Crystal, Symmetry, Method, Modulus of elasticity in shear [GPa], Modulus of elasticity [GPa]
CuGePS, R3m, r²SCAN, 46, 118
Co3Ni13, Amm2, r²SCAN, 86, 229
ZrNbSe4, P2/m, r2SCAN+rVV10, 28, 68
Ba2S3, I4_1md, r²SCAN, 16, 41
Sr2ScCrAsO3, P4/nmm, r²SCAN, 50, 126
Mn3Fe8Si5, Pm-3m, r²SCAN, 150, 372
Sn2SbTe4, C2/m, r2SCAN+rVV10, 13, 36
Mg5Ta3N8, R-3m, r2SCAN+rVV10, 161, 386
GaSe2, P-1, r2SCAN+rVV10, 14, 35
CoNiSi, Pnma, r²SCAN, 94, 246
SrNi3B, Imma, r2SCAN+rVV10, 52, 135
Mg3In, P6_3/mmc, r2SCAN+rVV10, 16, 42
Zr3GeO8, I-42m, r2SCAN+rVV10, 69, 189
Ba2Sn, Pnma, r²SCAN, 11, 29
CaAu10Zn2, Fmmm, r²SCAN, 18, 53
ordered Ni5Sn0.5Ge0.5O10B2, P2_1/m, r2SCAN+U, 85, 221
MnP-type RhSb, -, r²SCAN, 64, 167
GeSeS, P2_1/c, r2SCAN+rVV10, 10, 26
ordered Mg0.5Cd0.5Se, P-4m2, r²SCAN, 16, 44
Bi2MgMnO6, P2_1/c, r2SCAN+U, 71, 178
Pb2La2O7, Fd-3m, r²SCAN, 68, 176
post-perovskite NaIrO3, -, GGA-PBEsol, 51, 133
CeZnPO, R-3m, r²SCAN, 56, 141
D03 FeCo3, -, r²SCAN, 103, 264